A C atom (in C8H13HfO; bonded to 3 H and C) of the adsorbed product of the step O-H* + Hf(MeCp)2Me(OMe) → O-Hf(MeCp)Me(OMe)* + MeCpH on OH-terminated α-cristobalite SiO2(101) bearing 4.9 single Si–OH groups per square nanometer (θ = 0.61 nm⁻²) was studied in r2SCAN ΔSCF on r2SCAN+rVV10 geometries (remark: not checked against measurements; the product may have lower forms), where its core-level C 1s binding-energy shift (relative to C bonded to 3 H and C in gaseous Hf(MeCp)2Me(OMe)) equals 0.40 eV, its initial-state part of the C 1s shift (relative to C bonded to 3 H and C in gaseous Hf(MeCp)2Me(OMe)) equals 0.80 eV and its final-state (screening) part of the C 1s shift (relative to C bonded to 3 H and C in gaseous Hf(MeCp)2Me(OMe)) equals -0.40 eV.